## gaseous [Mo(NH2)5]2
PBE0-D3(BJ) results
remark: a ground state's spin is unsure
smallest Mo-N interatomic distance, central atom to ligand: 1.967 angstrom
upper end of the range of central Mo to ligand N distances: 2.197 angstrom
q_IAO of the central Mo: 1.59 e
net atomic charge of the central molybdenum atom by Bader partitioning: 2.43 e
interatomic distance between the two central atoms: 3.566 angstrom

## single Mo adatom on free-standing monolayer h-BN with an H-terminated six-atom ring vacancy (6 rim atoms, one H each), at the transition state for passing through
r2SCAN+rVV10 results
remark: the top is a crossing of two electronic states
minimum Mo–N distance: 2.36 angstrom
sheet distortion energy (E_dist): 4.98 eV

## gaseous Mo(Me-amd)⁻, septet, anion of: (N,N'-dimethylacetamidinato)molybdenum
ωB97X-D3(BJ) results
remark: a ground state's spin is unsure
shortest central atom–ligand distance d(Mo–N): 2.348 angstrom
maximum centre-to-ligand Mo–N distance: 2.353 angstrom
N–Mo–N angle: 57 °

## gaseous Mo(NtBu)2(NEt2)2
PBE0-D3(BJ) results
smallest Mo-N interatomic distance, central atom to ligand: 1.737 angstrom
upper end of the range of central Mo to ligand N distances: 1.969 angstrom
q_IAO of the central Mo: 1.39 e
net atomic charge of the central molybdenum atom by Bader partitioning: 2.30 e